a-InGaZnO4 (low density, 4.75 g/cc), Ga atom (neighbours O at 1.81, 1.85, 1.89 and 1.91 Å; nearest metal In at 2.83 Å; 3.72 Å from the defect) at an O vacancy (charge +1; the missing O was bonded to 2 In and 1 Ga; nearest metals In at 1.8 Å, Ga at 2.0 Å, Zn at 3.0 Å, In at 3.1 Å and Ga at 3.4 Å)
functional: LAK on r2SCAN geometries
remark: not checked against measurements; a learned potential made the glass; the isotropic part lacks core polarization; this form is never the stable one in HSE06
isotropic ⁶⁹Ga hyperfine coupling: -26.9 MHz
principal ⁶⁹Ga hyperfine value (smallest in size): -26.5 MHz
principal ⁶⁹Ga hyperfine value (middle in size): -26.8 MHz
principal ⁶⁹Ga hyperfine value (largest in size): -27.4 MHz

amorphous Ga2O3, metal with the most spin at an O vacancy (charge +1)
functional: r2SCAN meta-GGA
remark: not checked against measurements; a learned potential made the glass; this method's Ga and In couplings were 30 to 70% too small in two measured radicals; the isotropic part lacks core polarization; such forms are almost never the stable ones; some sites may ionize in a larger cell; some sites aren't minima in HSE06
isotropic ⁶⁹Ga hyperfine coupling (mean over 35 sites where that is Ga): 2701 MHz
isotropic ⁶⁹Ga hyperfine coupling (lowest of 35 sites where that is Ga): 1145 MHz
isotropic ⁶⁹Ga hyperfine coupling (highest of 35 sites where that is Ga): 5207 MHz
scatter (1σ) of the isotropic ⁶⁹Ga hyperfine coupling (over 35 sites where that is Ga): 1015 MHz
isotropic ⁶⁹Ga hyperfine coupling (mean over the 26 sites where it's bonded to 3 O): 2955 MHz
isotropic ⁶⁹Ga hyperfine coupling (mean over the 8 sites where it's bonded to 4 O): 2002 MHz